compound	space group	case	method	remark	result
amorphous 5:1:3 indium-gallium-zinc oxide	-	O atom (bonded to 1 In, 1 Ga and 2 Zn; 3.70 Å from the defect) at an O vacancy (charge 0; the missing O was bonded to 2 In and 2 Zn; nearest metals Zn at 1.7 Å, Zn at 1.8 Å, In at 2.4 Å, In at 2.7 Å and Zn at 2.7 Å)	LAK on r2SCAN geometries	such values missed their lab check; a learned potential made the glass	quadrupole coupling C_Q of ¹⁷O -1.38 MHz
layered hexagonal (held flat) AlN with O on 12.5% of anion sites and compensating vacancies on 4.17% of cation sites	-	stress-free, Al46N42O6 cell	DFT-PBEsol	not checked against measurements	lattice constant a 3.301 Å; lattice constant c 4.122 Å
decomposition of surface-bound CHC(O)O to surface-bound CC(O)O and hydrogen adatom on Mo(110)	-	-	harmonic transition-state theory on r2SCAN+rVV10//rev-vdW-DF2	the same calculation in rev-vdW-DF2 missed its lab check on barriers	log10 of the forward rate constant in s⁻¹ (200 °C) 6.2; log10 of the forward rate constant in s⁻¹ (300 °C) 7.3; log10 of the forward rate constant in s⁻¹ (400 °C) 8.1; log10 of the backward rate constant in s⁻¹ (300 °C, per site at unit coverages) 3.8
Cu(C<sub>3</sub>H<sub>4</sub>N<sub>2</sub>)(H<sub>2</sub>O)<sub>3</sub>+ = Cu(C<sub>3</sub>H<sub>4</sub>N<sub>2</sub>)(OH) + 2 H<sub>2</sub>O + H+ (aqueous)	-	ligand, in any protonation state: pyrazole	DLPNO-CCSD(T)/CBS//B3LYP-D4 plus ωB97M-V/SMD solvation with no outer waters and a literature proton hydration energy	the same calculation in ωB97M-V/SMD missed its lab check; the method's mean absolute error on like measurements is 4.4 log units	pKa at 25 °C 2.9
hydroxylated wurtzite ZnO(0001), OH_br density = 5.6 nm⁻² (br = bridging)	-	reaction O-H* + ZnMe2 → O-ZnMe* + CH4 (first ligand exchange), 1.08 nm² cell	r2SCAN+rVV10	the polar slab has an unscreened field; the saddle covers only a later part of the step	zero-point correction to the activation barrier (from the start of the path) -0.11 eV; zero-point correction to the transition-state energy (relative to the separated reactants) -0.06 eV
polar orthorhombic (Pca21) ZrO2 with Ti on 18.8% of the cation sites	-	stress-free, one quasi-random Zr26Ti6O64 cell, single domain, axis 1 the long one and 3 along the polarization as counted from fluorite	DFT-PBEsol	not checked against measurements	elastic constant C11 211 GPa; elastic constant C22 329 GPa; elastic constant C33 321 GPa; elastic constant C23 88 GPa; elastic constant C13 31 GPa; elastic constant C12 62 GPa
amorphous InGaZnO4 (cooled at 270 K/ps)	-	O atom (bonded to 1 Ga and 3 Zn at 1.95 to 2.15 Å), defect-free, quenched sample 5	DFT-r2SCAN	such values missed their lab check; a learned potential made the glass	quadrupole coupling C_Q of ¹⁷O -3.23 MHz; field-gradient asymmetry η 0.70
fluorinated m-HfO<sub>2</sub>(-111) (18.3 F/nm²)	-	one impact of a neutral 15 eV Ar atom, incident along the normal, aimed at a point 0.1 Å from the highest atom, which is F, on a line that passes 0.08 Å from F 1.8 Å above the top and 0.69 Å from Hf at the top, slab at 0 K	RPBE on r2SCAN geometries	not checked against measurements; one trajectory, not a mean	lasting energy change (of the relaxed slab and whatever left it, at rest, over the untouched slab and the free projectile) 1.30 eV
OH⁻-induced splitting of Si(OH)<sub>3</sub>-OSiH<sub>3</sub> (SiO<sub>2</sub> model cluster) at its Si–O bond under aqueous conditions	-	1 further explicit water, etchant at 1 mol/L, associative path	ωB97M-V/SMD//B3LYP-D4	this method missed its lab check; with so few waters the separated reactants lie too high, so the etchant seems too reactive	Gibbs energy barrier at 25 °C (largest rise from the reactants or any minimum reached first) 48.5 kJ/mol; log10 of the Eyring rate per bond in s⁻¹ (25 °C, 1 mol/L of etchant) 4.3; log10 of the second-order Eyring rate constant per bond in L mol⁻¹ s⁻¹ (25 °C, dilute limit) 9.7
amorphous Si3N4 with 4.3 NH2 and 4.3 NH per nm²	-	reaction N-H* + TaCl5 → N-TaCl4* + HCl, 1.16 nm² cell	optB88-vdW//r2SCAN+rVV10	r2SCAN+rVV10 missed its lab check on barriers; includes a surface proton's move; its edge-sharing tetrahedra may be unusually reactive; one patch of a glass that a learned potential made; the slab has a lower form	activation barrier (from the adsorbed state) 0.97 eV
Li<sub>2</sub>RhAl	F-43m	r2SCAN structure	DFT-HSE06	-	product ρλ of resistivity and mean free path (constant mean free path) 9.47 ×10⁻¹⁶ Ω m²
In-Zn-O in the amorphous phase (In:Zn at. ratio 1:2)	-	Zn atom (neighbours O at 1.91, 1.91 and 1.95 Å; H at 1.83 Å; nearest metal In at 3.00 Å; 1.83 Å from the defect) at an O vacancy holding one H (charge +1; as H on metal; the missing O was bonded to 2 In and 2 Zn; nearest metals Zn at 1.9 Å, In at 2.1 Å, In at 2.3 Å, Zn at 2.9 Å and Zn at 3.5 Å)	DFT-r2SCAN	such values missed their lab check; a learned potential made the glass	quadrupole coupling C_Q of ⁶⁷Zn 27.6 MHz; field-gradient asymmetry η 0.53
amorphous SiO<sub>2</sub> with 4.1 OH per 100 Å² of surface	-	reaction O-[C3H9Si]* + Ru(acac)3 → O-Ru(acac)2* + [C3H9Si]acac (Ru(acac)3 = tris(acetylacetonato)ruthenium) at a full inhibitor layer of (dimethylamino)trimethylsilane (bound by SiMe3(NMe2) + H* → SiC3H9* + C2H7N; 2.8 per nm²), 1.45 nm² cell	rev-vdW-DF2//r2SCAN+rVV10	not checked against measurements; crowded by its periodic images; from a constrained structure, not a true saddle; one patch of a glass that a learned potential made; the slab has a lower form	activation barrier (from the adsorbed state) 4.34 eV
hydrogen-free silicon oxycarbide glass with 9 atomic percent carbon (simulated as Si<sub>42</sub>C<sub>10</sub>O<sub>64</sub>)	-	reaction Si-O + HF → Si-F + H-O of one molecule with one Si-O bond, at one 1.61 Å bond picked as typical, with the attacked Si bonded to 4 O, and the leaving O to 2 Si at an angle of 122° to the bond, with the molecule beside it, before it reacts	r2SCAN+rVV10	the glass is a bond-switching model	Bader charge of the attacked Si 3.24 e; Bader charge of the leaving O -1.62 e; Bader charge of the molecule's F -0.78 e; Bader charge of the transferred H 0.75 e
F_i defect in amorphous In-Ga-Zn oxide, cation ratio In:Ga:Zn = 1:4:1	-	at a site where it rests at charge -1 as a fluoride ion, with F bonded to Ga at 1.94 Å, In at 2.32 Å, Fermi level at the conduction band minimum, against ½F2	HSE06 (relaxed in HSE06)	a learned potential made the glass; not checked against measurements; one site in one model	formation energy (charge -1) -3.30 eV
B-Nb<sub>2</sub>O<sub>5</sub>	C2/c	F on the O site, on the 8f site with 2 Nb neighbours at a mean 1.94 Å	DFT-HSE06	this method missed its lab check on levels	emission width at 300 K (hole capture at charge 0) 0.67 eV